DFT results

FeTi2Ge2 (P4/mbm) was studied in SevenNet-0 (machine-learned potential), where its lowest optical phonon at the zone centre (negative if imaginary) equals 67.15 cm⁻¹.

SnSSe (P6_3mc) was studied in rev-vdW-DF2, where its lowest optical phonon at the zone centre (negative if imaginary) equals 23.27 cm⁻¹.

Within HSE12s, Cd6Co (R-3) (remark: doubtful) is found to have a lowest optical phonon at the zone centre (negative if imaginary) of 60.51 cm⁻¹.

Ti3Mn2Pd (P4/mmm) was studied in MACE-MPA-0 (machine-learned potential), where its lowest optical phonon at the zone centre (negative if imaginary) equals 85.79 cm⁻¹.

Ca3ScAu4 (P4/mmm) was studied in PET-MAD-S 1.6 (machine-learned potential), where its lowest optical phonon at the zone centre (negative if imaginary) equals 31.79 cm⁻¹.

Within MACE-MPA-0 (machine-learned potential), Fe5Cu2Ni (R-3m) is found to have a lowest optical phonon at the zone centre (negative if imaginary) of 91.02 cm⁻¹.

Within SevenNet-0 (machine-learned potential), Ba2AlBiO6 (Fm-3m) is found to have a lowest optical phonon at the zone centre (negative if imaginary) of 117.4 cm⁻¹.

Within r²SCAN, OsIn2 (Fddd) is found to have a lowest optical phonon at the zone centre (negative if imaginary) of 44.66 cm⁻¹.

Within PET-OMat-S (machine-learned potential), Mg3CdHf4Ni6 (Pm) is found to have a lowest optical phonon at the zone centre (negative if imaginary) of 62.25 cm⁻¹.

Cu2Ag (C2/m) was studied in PET-OMat-S (machine-learned potential), where its lowest optical phonon at the zone centre (negative if imaginary) equals 60.88 cm⁻¹.

Eu2H3F (P-3m1) was studied in r²SCAN, where its lowest optical phonon at the zone centre (negative if imaginary) equals 78.96 cm⁻¹.

Within SevenNet-0 (machine-learned potential), Cr3Rh7 (C2/m) (remark: not the ground state) is found to have a lowest optical phonon at the zone centre (negative if imaginary) of 42.88 cm⁻¹.

YScCu2Te4 (P2/m) was studied in MACE-MPA-0+D3(BJ) (machine-learned potential), where its lowest optical phonon at the zone centre (negative if imaginary) equals 42.07 cm⁻¹.

HgZn2Te3 (Imm2) was studied in PET-OMAD-S (machine-learned potential), where its lowest optical phonon at the zone centre (negative if imaginary) equals 29.23 cm⁻¹.

Pd2AuCuSn4 (P-3m1) was studied in MACE-MPA-0 (machine-learned potential), where its lowest optical phonon at the zone centre (negative if imaginary) equals 48.65 cm⁻¹.

Within PET-OMAD-S (machine-learned potential), magnesium metagermanate (Pbca) (-2.25% biaxial strain in the (001) plane) is found to have a lowest optical phonon at the zone centre (negative if imaginary) of 41.43 cm⁻¹.

Within MACE-MPA-0 (machine-learned potential), Y3AlTe6 (R-3) is found to have a lowest optical phonon at the zone centre (negative if imaginary) of 53.08 cm⁻¹.

Within SevenNet-0 (machine-learned potential), Ba3NdZn4 (P4/mmm) is found to have a lowest optical phonon at the zone centre (negative if imaginary) of 24.91 cm⁻¹.

BaMgInGa2 (F222) was studied in PET-OMat-S (machine-learned potential), where its lowest optical phonon at the zone centre (negative if imaginary) equals 59.32 cm⁻¹.

Within PET-MAD-S 1.6 (machine-learned potential), Ag2GeS2Te (Imm2) is found to have a lowest optical phonon at the zone centre (negative if imaginary) of 26.97 cm⁻¹.

Within GGA-PBEsol, MnSi2 (P4/mmm) is found to have a lowest optical phonon at the zone centre (negative if imaginary) of 211.5 cm⁻¹.

Within EAM (force field), TiAu3 (Pmmn) is found to have a lowest optical phonon at the zone centre (negative if imaginary) of 47.86 cm⁻¹.

Cu2CdSiS3Se (Cm) was studied in GGA-PBEsol, where its lowest optical phonon at the zone centre (negative if imaginary) equals 53.27 cm⁻¹.

Within PET-OMat-S (machine-learned potential), CuZrP2 (P4/nmm) is found to have a lowest optical phonon at the zone centre (negative if imaginary) of 99.08 cm⁻¹.

HfPdNiAl (F-43m) was studied in GGA-PBEsol, where its lowest optical phonon at the zone centre (negative if imaginary) equals 92.28 cm⁻¹.

CoNiSe3 (R-3) was studied in GGA-PBEsol, where its lowest optical phonon at the zone centre (negative if imaginary) equals 101.2 cm⁻¹.

Within PET-OMAD-S+D3(BJ) (machine-learned potential), Bi2Sb2S3 (R-3m) is found to have a lowest optical phonon at the zone centre (negative if imaginary) of 38.47 cm⁻¹.

Mn4Fe (I4/m) was studied in MACE-MPA-0 (machine-learned potential) (remark: doubtful: it relaxed to a cell whose proportions differ from the given one's by over 8%), where its lowest optical phonon at the zone centre (negative if imaginary) equals 136.2 cm⁻¹.

Within PET-MAD-S 1.6 (machine-learned potential), La4CuAg5 (Amm2) is found to have a lowest optical phonon at the zone centre (negative if imaginary) of 31.53 cm⁻¹.

Within GAM, LuOH (R-3m) is found to have a lowest optical phonon at the zone centre (negative if imaginary) of 94.52 cm⁻¹.

Within GGA-PBEsol, SrAlGe (P-6m2) is found to have a lowest optical phonon at the zone centre (negative if imaginary) of 51.72 cm⁻¹.

TiPt2Al5 (I4/mmm) was studied in MACE-MPA-0 (machine-learned potential), where its lowest optical phonon at the zone centre (negative if imaginary) equals 66.50 cm⁻¹.